| compound | space group | theory | remark | result |
|---|---|---|---|---|
| HfZrRh2Sb2 | R3m | r2SCAN | signs depend on the cell's orientation | piezoelectric modulus d15 2.2 pC/N; piezoelectric modulus d22 1.5 pC/N; piezoelectric modulus d31 1.1 pC/N; piezoelectric modulus d33 -2.2 pC/N |
| orthorhombic germanium dioxide | Ima2 | r2SCAN | signs depend on the cell's orientation | piezoelectric modulus d15 7.3 pC/N; piezoelectric modulus d24 7.1 pC/N; piezoelectric modulus d31 3.7 pC/N; piezoelectric modulus d32 1.5 pC/N; piezoelectric modulus d33 -8.1 pC/N |
| orthorhombic Cu2CdSiTe2Se2 | Fmm2 | r²SCAN+rVV10 and r²SCAN | signs depend on the cell's orientation | piezoelectric modulus d15 -4.4 pC/N; piezoelectric modulus d24 4.2 pC/N; piezoelectric modulus d31 -1.2 pC/N; piezoelectric modulus d32 -0.7 pC/N; piezoelectric modulus d33 2.2 pC/N |
| diindium pentatelluride(I) | - | r²SCAN+rVV10 and r²SCAN | signs depend on the cell's orientation | piezoelectric modulus d31 -0.5 pC/N; piezoelectric modulus d32 -0.5 pC/N; piezoelectric modulus d33 1.8 pC/N; piezoelectric modulus d35 -9.2 pC/N |
| tetragonal LuCrO4 | I4_122 | r²SCAN+U and HSE06 | signs depend on the cell's orientation | piezoelectric modulus d14 -2.3 pC/N |
| tetragonal C2AS | P-42_1m | r2SCAN | signs depend on the cell's orientation | piezoelectric modulus d14 8.6 pC/N; piezoelectric modulus d36 0.6 pC/N |
| HfZrS6 | Pm | r²SCAN+rVV10 and r²SCAN | signs depend on the cell's orientation | piezoelectric modulus d31 0.0 pC/N; piezoelectric modulus d32 -0.1 pC/N; piezoelectric modulus d33 0.5 pC/N; piezoelectric modulus d35 -0.3 pC/N |
| monoclinic LaGaSe2 | Pm | r²SCAN+rVV10 and r²SCAN | signs depend on the cell's orientation | piezoelectric modulus d11 7.8 pC/N; piezoelectric modulus d12 -10.0 pC/N; piezoelectric modulus d13 1.9 pC/N; piezoelectric modulus d15 0.9 pC/N; piezoelectric modulus d24 -10.4 pC/N; piezoelectric modulus d26 -5.5 pC/N |
| tetragonal Mg2CdZn2S5 | I-4m2 | r2SCAN | signs depend on the cell's orientation | piezoelectric modulus d15 -8.5 pC/N; piezoelectric modulus d31 -2.9 pC/N |
| trigonal GeSiO4 | P3_121 | r2SCAN | signs depend on the cell's orientation | piezoelectric modulus d11 4.0 pC/N; piezoelectric modulus d14 1.4 pC/N |
| tetragonal Al2GeSe | I-42d | r2SCAN | signs depend on the cell's orientation | piezoelectric modulus d14 5.4 pC/N; piezoelectric modulus d36 4.0 pC/N |
| orthorhombic rhodium tetrafluoride | Fdd2 | PBEsol+U | signs depend on the cell's orientation | piezoelectric modulus d15 -3.8 pC/N; piezoelectric modulus d24 -1.0 pC/N; piezoelectric modulus d31 -0.2 pC/N; piezoelectric modulus d32 0.8 pC/N; piezoelectric modulus d33 -8.3 pC/N |